Computed values

Task: estimate the rev-vdW-DF2 result for the reaction Ir(hfac)(CO)2* → Ir(hfac)(CO)* + CO* on Ir(211) precovered with 5.5 CH3 per nm² (1.82 nm² cell, hfac: hexafluoroacetylacetonate) (remark: this method missed its lab check on clean surfaces' barriers; the saddle has no imaginary mode on a rigid slab).
Answer: activation barrier from the adsorbed reactant 0.00 eV, energy of the transition state relative to the gas-phase reactant -2.65 eV and energy of the transition state less that on the clean surface, both relative to the gas 1.53 eV

Q: What does optB88-vdW//rev-vdW-DF2 give for the reaction Ru(PhEt)(chd)* → Ru(cyclo[CH2CHCHCHCHCH])(PhEt)* + H* on Ru(10-15) precovered with 1.2 PhEt per nm² (1.69 nm² cell, PhEt: ethylbenzene, chd: 1,3-cyclohexadiene) (remark: the same calculation in rev-vdW-DF2 missed its lab check on clean surfaces' barriers; an adsorbate's ring lies on the surface, and has nearly left its metal)?
A: The activation barrier from the adsorbed reactant is 0.49 eV.

Task: estimate the RPBE//rev-vdW-DF2 result for the elementary step RhCl(PF3)2* → Rh(PF3)2* + Cl* on O-covered Rh(111) with 5.1 preadsorbed O atoms per nm² (1.57 nm² of surface per periodic cell) (remark: the barrier may be too high, as the path starts above the reactants' lowest state).
Answer: activation barrier from the adsorbed reactant 0.35 eV, energy of the transition state relative to the gas-phase reactant -0.45 eV and energy of the transition state less that on the clean surface, both relative to the gas 1.16 eV

Task: estimate the RPBE//rev-vdW-DF2 result for the elementary step CH3OH* → CH2OH* + H* on O-covered Mo(110) with 10.7 preadsorbed O atoms per nm² (1.12 nm² of surface per periodic cell) (remark: the layer has a lower arrangement that the search missed).
Answer: activation barrier from the adsorbed reactant 1.36 eV and energy of the transition state less that on the clean surface, both relative to the gas 0.49 eV